- amorphous InZnO_x (In/Zn = 5/1), In atom (neighbours O at 2.13, 2.20, 2.23, 2.23, 2.28 and 2.39 Å; nearest metal Zn at 2.87 Å; 2.4 Å from the defect) at an O vacancy (charge +2; the missing O was bonded to 4 In; nearest metals In at 1.8 Å, In at 2.4 Å, In at 2.9 Å, In at 3.0 Å and Zn at 3.2 Å): HSE06 on r2SCAN geometries (remark: such values missed their lab check, which had only other elements; a learned potential made the glass) C_Q(¹¹⁵In) -237 MHz, asymmetry parameter η of the electric field gradient tensor 0.43
- amorphous InGaO_x (In/Ga = 3/1), In atom (bonded to 5 O; 3.67 Å from the defect) at interstitial H (charge -1; as H on metal; nearest metals In at 1.9 Å, In at 2.0 Å, Ga at 2.7 Å, In at 3.2 Å and In at 3.2 Å): r2SCAN (remark: such values missed their lab check, which had only other elements; a learned potential made the glass; usually not the lowest form at this charge; includes a lasting rearrangement of the glass; the sign means little, as η is near 1) C_Q(¹¹⁵In) -277 MHz, asymmetry parameter η of the electric field gradient tensor 0.94
- amorphous In-Zn oxide (In:Zn = 2:1), In atom (bonded to 6 O; 3.79 Å from the defect) at an O vacancy (charge 0; the missing O was bonded to 3 In; nearest metals In at 1.7 Å, In at 2.1 Å, In at 3.4 Å, In at 3.6 Å and In at 3.8 Å): HSE06 on r2SCAN geometries (remark: such values missed their lab check, which had only other elements; a learned potential made the glass; it may ionize in a larger cell; the sign means little, as η is near 1) C_Q(¹¹⁵In) -128 MHz
- amorphous InGaO_x (In/Ga = 2/1), In atom (bonded to 5 O; to 6 O without the defect; 2.54 Å from the defect) at interstitial H (charge +1; as a hydroxyl; nearest metals In at 2.5 Å, Ga at 2.6 Å, In at 2.6 Å, Ga at 2.8 Å and In at 2.8 Å): HSE06 on r2SCAN geometries (remark: such values missed their lab check, which had only other elements; a learned potential made the glass) C_Q(¹¹⁵In) -210 MHz
- non-crystalline In–Ga–Zn oxide with [In]:[Ga]:[Zn] = 10:1:1, In atom (bonded to 6 O; to 5 O without the defect; 2.84 Å from the defect) at an O vacancy holding two H (charge +2; as one H on metal and a hydroxyl; the missing O was bonded to 2 In and 1 Ga; nearest metals Ga at 1.8 Å, In at 2.0 Å, In at 2.3 Å, In at 3.2 Å and In at 3.5 Å): r2SCAN (remark: such values missed their lab check, which had only other elements; a learned potential made the glass) C_Q(¹¹⁵In) -197 MHz, asymmetry parameter η of the electric field gradient tensor 0.64
- non-crystalline In–Ga–Zn oxide with [In]:[Ga]:[Zn] = 4:1:1, In atom (with a share of the trapped electrons; neighbours O at 2.05, 2.12 and 2.18 Å; nearest metal In at 2.81 Å; 3.8 Å from the defect) at interstitial H (charge -1; as a hydroxyl; nearest metals In at 2.6 Å, In at 2.6 Å, In at 2.7 Å, Ga at 3.1 Å and In at 3.1 Å): LAK on r2SCAN geometries (remark: such values missed their lab check, which had only other elements; a learned potential made the glass; metals trap two of the electrons, and in HSE06 such forms are almost never as stable as charge +1; includes a lasting rearrangement of the glass) C_Q(¹¹⁵In) -291 MHz, asymmetry parameter η of the electric field gradient tensor 0.63
- amorphous In-Ga oxide (In:Ga = 1:2), In atom (bonded to 5 O at 2.01 to 2.26 Å), defect-free, quenched sample 4: HSE06 on r2SCAN geometries (remark: such values missed their lab check, which had only other elements; a learned potential made the glass) C_Q(¹¹⁵In) -301 MHz
- non-crystalline In–Ga–Zn oxide with [In]:[Ga]:[Zn] = 3:2:1, In atom (bonded to 6 O at 2.09 to 2.36 Å) (the higher in coupling of 2 such), melt-quench model no. 5, without defects: HSE06 on r2SCAN geometries (remark: such values missed their lab check, which had only other elements; a learned potential made the glass) C_Q(¹¹⁵In) -223 MHz